compound; space group; system; theory; workfunction [eV]
tetragonal CsRh2Ge2; I4/mmm; (001) slab; r2SCAN; 1.0